rev-vdW-DF2 gives Zn4SbP3I4 (space group Cm, No. 8) an enthalpy of mixing ΔH_mix from the Cmcm end members ZnSbI and ZnPI of -3.083 meV per atom.

BEEF-vdW gives neutral Fe_Co (site 2 of 2) in Fe5Co3 (space group P4/mmm, No. 123) (32-atom supercell) a N(E) within ~0.4 eV of EF of 0.571 states/eV per atom, a spin polarization near the Fermi level of -38.48 %, a net spin magnetisation per cell of 73.66 μB and a largest local magnetic moment (spin contribution) of 2.703 μB.

r2SCAN+D4 gives the (001) surface of rubidium pentafluoroantimonate(III) (space group Cmcm, No. 63) (thickness t = 13.6 Å) a valence band maximum below the vacuum level of 6.38 eV.

r²SCAN predicts that Sb_Si in Sc2AlSi2 (space group C2/m, No. 12) (1/12 substitution) has a ΔE_sub of 0.67 eV.

optPBE-vdW gives the (110) ScAg8Zn2 surface (space group C2/m, No. 12) (thickness t = 4.0 Å) a WF of 4.51 eV.

GGA-PBEsol gives BaYCo4P4 (space group P4/mmm, No. 123) an elastic tensor component C33 of 159.6 GPa, an elastic tensor component C44 of 79.12 GPa, a Poisson's ratio from the Hill-averaged bulk and shear moduli of 0.248, an isotropic aggregate VP of 5.864 km s⁻¹, a transverse elastic wave velocity in the polycrystal of 3.393 km s⁻¹ and a ΘD (elastic) of 453.5 K.

GGA-PBEsol gives the (110) Ca2Ti3O8 surface (space group C2/m, No. 12) (thickness t = 15.7 Å) a valence band maximum below the vacuum level of 6.11 eV.

GGA-PBEsol predicts that Ga_B (site 1 of 2) in tin(II) tetraborate (space group Pmn21, No. 31) (1/16 substitution) (remark: doubtful: the cell isn't fully relaxed) has a ΔE_sub of 2.70 eV.

SCAN predicts that Ba2CaS3 (space group Immm, No. 71) (remark: doubtful) has a conduction-band effective mass of 0.44 m0.

GGA-PBEsol predicts that neutral Va_Y in Y2Ni4ZnAs3 (space group P-4m2, No. 115) (30-atom supercell, referenced to the pure elements) has a formation energy of 4.35 eV.

r²SCAN gives Pb substituting for Sn (site 1 of 3) in Zn3Al2Sn3N8 (space group Pm) (1 in 6) a ΔE_sub of 1.84 eV.

GGA-PBEsol predicts that ScMnGe (space group I4/mmm, No. 139) has an enthalpy of formation of -0.57 eV/atom.

optB88-vdW gives the (001) surface of Au5Cu4Ga2 (space group C2/m) (9.6 Å film) (remark: doubtful: it includes the strain energy of another functional's geometry) a surface energy per unit area of 1.09 J m-2.

HSE gives the (101) α-tellurium(IV) oxide surface (space group P41212, No. 92) (thickness t = 4.1 Å) (remark: doubtful: it includes the strain energy of another functional's geometry) a surface energy per unit area of 0.18 J m-2.

r²SCAN predicts that Cd2HgS3 (space group P3m1, No. 156) has a lattice constant a of 4.176 Å and a cell length c of 10.21 Å.

LDA predicts that neutral B_i in InSb4Te7 (space group P-3m1, No. 164) (36-atom supercell) has a N(E) within ~0.4 eV of EF of 0.233 states/eV per atom.

r²SCAN gives K_La (15-fold site) in La3Cu (space group Pnma, No. 62) (1/24 substitution) a ΔE_sub of 1.44 eV.

HSEsol gives the (110) Rh2ZnGe surface (space group P4/mmm, No. 123) (thickness t = 6.4 Å) a N(E) within ~0.2 eV of EF of 0.348 states/eV per atom.

BEEF-vdW predicts that the (110) Pd4Cu5 surface (space group I4/mmm, No. 139) (thickness t = 5.7 Å) has a WF of 4.89 eV.

GGA-PBEsol predicts that the (100) ordered In0.8Ga0.2As surface (space group I-4, No. 82) (thickness t = 4.7 Å) has a WF of 4.33 eV.

HSE predicts that Sc2Te3 (space group Fddd) has a calculated band gap of 0.67 eV.

GGA-PBEsol gives Ru3Pt (space group P63/mmc, No. 194) a N(E) within ~0.4 eV of EF of 1.092 states/eV per atom.

r²SCAN predicts that neutral Va_Zn (site 4 of 4) in Cd3Zn4S7 (space group Cm, No. 8) (28-atom supercell, referenced to the pure elements) has a formation energy of 4.66 eV.

r2SCAN+D3(BJ)-ATM predicts that Rh5Cu (space group C2/m, No. 12) has an enthalpy of formation of 0.06 eV/atom.

HSE predicts that the (100) surface of MgAuZn2 (space group I4/mmm) (8.1 Å film) (remark: doubtful: it includes the strain energy of another functional's geometry) has a surface energy per unit area of 1.01 J m-2.

r2SCAN+D3(BJ) predicts that Bi4TeSeS (space group P21/m, No. 11) has an enthalpy of mixing ΔH_mix from the R-3m end members Bi4Se2S and Bi4Te2S of 3.301 meV per atom.

rev-vdW-DF2 gives ScCl2Br (space group C2/m, No. 12) an enthalpy of formation of -2.21 eV/atom.

MGGAC predicts that Ta2CrSe6 (space group C2/m, No. 12) has a N(E) within ~0.2 eV of EF of 0.292 states/eV per atom, a spin polarization near the Fermi level of -44.61 % and a largest local magnetic moment (spin contribution) of 2.952 μB.

PBEsol+D3 predicts that the (100) surface of MgHg4STe4 (space group I-4m2) (4.5 Å film) (remark: doubtful: it includes the strain energy of another functional's geometry) has a surface energy per unit area of 0.37 J m-2.

vdW-DF-C09 gives GaTeSiAs (space group P3m1) (remark: doubtful: it includes the strain energy of another functional's geometry) an enthalpy of formation of -0.10 eV/atom.

MS-PBEl gives neutral Va_Ag in AgCu2Al (space group P4mm, No. 99) (32-atom supercell, referenced to the pure elements) (remark: doubtful: it includes the strain energy of another functional's geometry) a formation energy of 1.10 eV.

HISS predicts that Ti3HfCN3 (space group Pm-3m, No. 221) has a N(E) within ~0.4 eV of EF of 0.305 states/eV per atom.